DFT results

| Crystal | Space group | Method | Remark | Energy of mixing ΔE_mix (reference states: BaZrN2 and BaHfN2, both in space group I-42d) [meV/atom] |
|---|---|---|---|---|
| tetragonal Ba2HfZrN4 | I-4 | HSE06 | doubtful: it includes the strain energy of another functional's geometry | 0.528 |